First-principles data

At the DD-RSH-CAM level, As on O's site in Aurivillius-phase SrBi2Ta2O9 (Cmc21) (on the 8b site with 1 Ta neighbours at a mean 1.89 Å) (remark: this charge state isn't settled) shows a distance from the As atom to its nearest neighbour, O (charge +7) of 1.66 Å, a displacement of the As atom from the lattice site (charge +7) of 1.74 Å, a distance from the As atom to its nearest neighbour, Ta (charge -1) of 2.52 Å and a displacement of the As atom from the lattice site (charge -1) of 0.80 Å.